DFT results

Compound & Case & Theory & Lowest Zr–Cl WBI & max. WBI(Zr–Cl) & Smallest WBI between Zr and coordinated OH⁻ & WBI_max(Zr–OH) & Zr–O(water) Wiberg bond order \\
\hline
aqueous [ZrCl2(OH)3(H2O)]⁻ & octahedral, singlet & ωB97M-V/SMD//B3LYP-D4 with no outer waters & 0.55 & 0.56 & 0.80 & 0.86 & 0.27 \\